Crystal & Symmetry & Theory & Net moment [μB per atom] \\
\hline
Ba2HOI & P3m1 & r²SCAN+rVV10 & 0.00 \\